Calculated properties

- Ca2SiC2 (space group Ibam, no. 72): r²SCAN total magnetic moment per atom 0.00 μ_B/atom
- TiPN3 (space group Amm2, no. 38): r²SCAN maximum thickness-extensional electromechanical coupling k_t² 3.5 %, d_33,max 13.0 pC/N, maximum longitudinal piezoelectric constant e_33 1.91 C/m2, largest thin-film transverse piezoelectric coefficient e31,f 2.48 C/m2, highest longitudinal piezoelectric g constant 54.5 mV m/N, maximum energy harvesting figure of merit e31,f²/ε 19.8 GPa
- Al3ZnLi4 (space group P-4m2, no. 115): r²SCAN volume 15.3 Å³ per atom
- Ga3In2Se3 (space group P-3, no. 147): r²SCAN+rVV10 volumetric mass density 5.44 g/cm3, energy relative to competing phases 50 meV/atom, E_coh 3.27 eV/atom, total density of states (TDOS) at E_F 0.13 per eV per atom
- Pb2Pd3Se2 (space group R-3m, no. 166): linear response in PBEsol λ_ep 0.69
- Na2LiSbSe3 (space group Pna21): HSE computed direct gap E_g^dir 2.91 eV
- bismuth trifluoride (BiF3) (space group Fm-3m, no. 225): r²SCAN volumetric mass density 9.49 g/cm3, energy relative to competing phases 224 meV/atom, E_coh 3.62 eV/atom [measured: density 8.3 g/cm³ (cubic, 298 K); BiF3 (phase not stated): cohesive energy 3.47 eV per atom (heats of formation)]
- Na6MgCH4I8 (space group F-43m, no. 216): r²SCAN volume 28.3 Å³ per atom
- tetradymite-type Sb2Te2Se: vdW-DF3-opt2 total magnetic moment per atom 0.00 μ_B/atom
- Ag5RbSe3 (space group P4/nbm, no. 125): r²SCAN+rVV10 volumetric mass density 7.15 g/cm3, energy relative to competing phases 0 meV/atom, E_coh 3.14 eV/atom, total density of states (TDOS) at E_F 0.06 per eV per atom
- ScSbTe (space group P4/nmm, no. 129): r²SCAN minimum eigenvalue of the electron-phonon resistivity tensor ρ_e-ph at room temperature 15.36 micro-ohm cm, maximum-to-minimum directional resistivity ratio 14.78, r2SCAN electron-phonon resistivity at 77 K in the Ziman approximation 3.86 micro-ohm cm, r2SCAN relative temperature coefficient of the electron-phonon resistivity, d(ln ρ)/dT, at room temperature 0.35 % per K, electron transport lifetime τ_tr at room temperature (Drude model, r2SCAN) 13.2 fs, r2SCAN plasma frequency 4.08 eV
- MnMg2SbN (space group P4/mmm, no. 123), transition: Néel: r²SCAN linear response Curie-Weiss temperature from linear response -810 K, spin-wave bandwidth (linear response) 64 meV, spin-wave speed c from linear-response exchange parameters 36.9 km s⁻¹
- Au2LaSi2 (space group I4/mmm, no. 139): r²SCAN volumetric mass density 9.72 g/cm3, energy relative to competing phases 113 meV/atom, E_coh 4.59 eV/atom, total density of states (TDOS) at E_F 0.39 per eV per atom
- Al2NiMg3Si3 (space group P-62m, no. 189): a learned potential, which relaxed it where DFT didn't V (MLIP-relaxed) 16.32 Å³ per atom, formation energy ΔE_f predicted by a machine-learned interatomic potential (MLIP) for its own relaxed structure -0.063 eV/atom, energy above hull (E_hull) from relaxation with only a machine learning interatomic potential 215 meV/atom
- TlSb (space group Fm-3m), wavelength: 633, thickness: 10: GGA-PBEsol CIE 1976 a,b chroma 1, fraction of incident solar radiation absorbed by a flat surface 10 %, visible light transmittance of a film 10 nm thick 22 %, spectral bandwidth of optical hyperbolicity 0.00 eV, polarised reflectance contrast ΔR at 633 nm 0 points
- WTeO5 (space group P21, no. 4): r²SCAN+rVV10 volumetric mass density 6.78 g/cm3, energy relative to competing phases 23 meV/atom, E_coh 5.38 eV/atom